Formula  Space group  System  Method  Remark  Isotropic ⁹¹Zr hyperfine coupling a [MHz]
monoclinic ZrO2  -  C incorporated on the O sublattice next to Ti incorporated on the Zr sublattice, charge -1, spin 1/2, on the O site with 4 Zr at a mean 2.21 Å, about C1 symmetry, nucleus: Zr with 6 O at 2.04 to 2.30 Å and 1 C at 2.35 Å, 2.35 Å from the atom with the most spin  DD-PBE0 on HSE06 geometries  hardly checked against measurements for such a metal; this charge is never the stable one; the isotropic part is numerically unsure by about 3 MHz; the isotropic part lacks core polarization  -69.6
ordered Hf0.5Zr0.5O2  No. 7  La incorporated on the Hf sublattice next to Y incorporated on the Hf sublattice, polar orthorhombic phase, Hf and Zr in alternate (001) planes, charge -1, spin 1/2, about C1 symmetry, nucleus: Zr with 7 O at 2.03 to 2.28 Å, 2.07 Å from the atom with the most spin  DD-PBE0 on HSE06 geometries  this charge is never the stable one; the isotropic part is numerically unsure by about 3 MHz; the isotropic part lacks core polarization  14.0